DFT results

Formula, Functional, Remark, Cahill–Pohl κ_min at 300 K [W/m·K], High-temperature limit of the Cahill-Pohl minimum thermal conductivity [W/m·K], Longitudinal speed of sound [km/s], Transverse sound speed cT [km/s]
melt-quenched amorphous Si22.8Ba13.2Al4O50.4N9.6, r²SCAN+rVV10, a learned potential made the glass, 0.82, 0.89, 4.70, 2.63
melt-quenched amorphous Hf25.1Mg12.4O62.5, r²SCAN+rVV10, a learned potential made the glass, 0.97, 1.1, 5.03, 2.63
melt-quenched amorphous germanium-selenium (35 at.% Ge and 65 at.% Se), r²SCAN+rVV10, a learned potential made the glass; its conductivities tend to be high, 0.26, 0.27, 2.20, 1.22
melt-quenched amorphous Sn20.8In7.3Ga5.1Zn3.3O63.5, r²SCAN+rVV10, a learned potential made the glass, 0.98, 1.1, 5.27, 2.72
"melt-quenched amorphous germanium-arsenic-tellurium-selenium (8 at.% Ge, 28 at.% As, 40 at.% Te and 24 at.% Se)", r²SCAN+rVV10, a learned potential made the glass; its conductivities tend to be high, 0.25, 0.25, 2.18, 1.18
melt-quenched amorphous Zn14.6Sn12.1Ga11.7In2O59.5, r²SCAN+rVV10, a learned potential made the glass, 0.99, 1.1, 5.25, 2.70
melt-quenched amorphous arsenic-selenium (21 at.% As and 79 at.% Se), r²SCAN+rVV10, a learned potential made the glass; its conductivities tend to be high, 0.24, 0.24, 2.03, 1.08
amorphous Ge37Ga6Te57, r²SCAN+rVV10, a learned potential made the glass; its conductivities tend to be high, 0.29, 0.29, 2.50, 1.37
non-crystalline (In₂O₃)₀.₄₀₃(ZnO)₀.₂₈₈(MgO)₀.₂₇₃(Ga₂O₃)₀.₀₃₆, r²SCAN+rVV10, a learned potential made the glass, 0.96, 1.1, 5.29, 2.67
melt-quenched amorphous Bi7.3Si3.5Te23.8O65.5, r²SCAN+rVV10, a learned potential made the glass, 0.53, 0.55, 3.02, 1.65
melt-quenched amorphous SiC4.882 (density 2.318 g/cm³), r²SCAN+rVV10, a learned potential made the glass, 1.6, 2.7, 10.7, 6.23
melt-quenched amorphous Si27.3Mg16.7O25.2N30.8, r²SCAN+rVV10, a learned potential made the glass, 1.4, 1.9, 8.14, 4.65